First-principles data

Formula, Symmetry, System, Theory, Remark, Result
periclase (MgO), -, "copper on the magnesium site, charge 0, spin 1/2, about D4h symmetry", HSE06, -, total spin population on the Cu atoms 0.77 electrons; total spin population on the Mg atoms 0.01 electrons; total spin population on the O atoms 0.23 electrons
monoclinic HfO2, P21/c, "Zr on Hf's site next to interstitial Cu, charge 0, spin 1/2, about C1 symmetry", r2SCAN on HSE06 geometries, this charge is never the stable one, total spin population on the Cu atoms 0.25 electrons; total spin population on the Hf atoms 0.18 electrons; total spin population on the O atoms 0.34 electrons; total spin population on the Zr atoms 0.23 electrons